Simulation summary

SnCdGe2As4 [Cm] was studied in DFT-PBEsol, where its average of the 2 shortest interatomic distances from the As site equals 2.486 Å.